## Ta3VMo2 (No. 123)
PBEsol results
average DOS within approximately ±0.2 eV of the Fermi level: 1.039 states/eV per atom
VRH shear modulus G: 67.86 GPa
VRH-averaged elastic modulus E: 185.2 GPa
elastic stiffness constant C11: 362.0 GPa
elastic stiffness constant C12: 148.2 GPa
elastic stiffness constant C13: 170.8 GPa

## NbPt6Sn (No. 123)
r²SCAN+SOC results
average DOS within approximately ±0.2 eV of the Fermi level: 0.620 states/eV per atom

## LaN (No. 194), using the YN cell parameters
r²SCAN results
average DOS within approximately ±0.2 eV of the Fermi level: 0.205 states/eV per atom
average electron speed at the Fermi level: 3.600 10⁵ m/s

## MnP-type PtSi, -1% strain applied along the [001] axis
HSE06 results
average DOS within approximately ±0.2 eV of the Fermi level: 0.177 states/eV per atom
strain energy per atom: 0.768 meV atom⁻¹
longitudinal stress in uniaxial tension (+) or compression (−): -1.841 GPa

## Ba4PtP (P2/m), -1% biaxial strain in the (010) plane
rSCAN results
average DOS within approximately ±0.2 eV of the Fermi level: 0.636 states/eV per atom

## BaPtP2 (No. 10)
PBEsol results
average DOS within approximately ±0.2 eV of the Fermi level: 0.107 states/eV per atom
VRH shear modulus G: 39.30 GPa
VRH-averaged elastic modulus E: 100.7 GPa
Drude ħω_p (rms average over x, y and z): 2.082 eV
ρ × λ (directional average): 72.30 10⁻¹⁶ Ω m²
Poisson's ratio from the Hill-averaged bulk and shear moduli: 0.281

## InTe (Fm-3m), -3% uniaxial strain along [111]
WC results
average DOS within approximately ±0.2 eV of the Fermi level: 0.481 states/eV per atom
average electron speed at the Fermi level: 9.648 10⁵ m/s

## Co5Pd (No. 164)
WC results
average DOS within approximately ±0.2 eV of the Fermi level: 1.127 states/eV per atom
spin polarization ratio near the Fermi energy: -71.10 %
largest single-site spin moment (m_max): 1.775 μB

## VMoSi3Ge (Cm), +1.5% biaxial strain in the (100) plane
LDA results
average DOS within approximately ±0.2 eV of the Fermi level: 0.356 states/eV per atom
strain energy per atom: 7.657 meV atom⁻¹
average in-plane stress (tensile positive): 6.099 GPa

## A15 Mo3Al
LDA results
average DOS within approximately ±0.2 eV of the Fermi level: 0.436 states/eV per atom

## Pt3Ni2Au (No. 123), under 5 GPa pressure
PBEsol+SOC results
average DOS within approximately ±0.2 eV of the Fermi level: 1.320 states/eV per atom
largest single-site spin moment (m_max): 0.549 μB
largest orbital moment magnitude on any atom: 0.067 μB

## YNi2Zn3 (No. 191)
r²SCAN+rVV10 results
average DOS within approximately ±0.2 eV of the Fermi level: 0.600 states/eV per atom

## ordered ScTe0.5Se0.5 (No. 187), +3% strain applied along the [0001] axis
PBEsol results
average DOS within approximately ±0.2 eV of the Fermi level: 0.809 states/eV per atom
average electron speed at the Fermi level: 2.963 10⁵ m/s
Drude ħω_p (rms average over x, y and z): 3.143 eV
basal-plane Drude plasma energy ħω_p: 3.038 eV
Drude ħω_p (c-axis component): 3.344 eV
ρ × λ (directional average): 17.80 10⁻¹⁶ Ω m²

## Nb4Ge3Sn (Pm)
LDA results
average DOS within approximately ±0.2 eV of the Fermi level: 0.639 states/eV per atom

## Gd2Ni2Si5Ge (Amm2)
HSE03 results
average DOS within approximately ±0.2 eV of the Fermi level: 0.237 states/eV per atom
spin polarization ratio near the Fermi energy: 8.22 %
largest single-site spin moment (m_max): 7.098 μB

## CoGa2 (No. 123)
PBEsol results
average DOS within approximately ±0.2 eV of the Fermi level: 0.539 states/eV per atom
average electron speed at the Fermi level: 5.364 10⁵ m/s
VRH shear modulus G: 71.65 GPa
VRH-averaged elastic modulus E: 182.8 GPa
elastic stiffness constant C11: 261.2 GPa
elastic stiffness constant C12: 31.54 GPa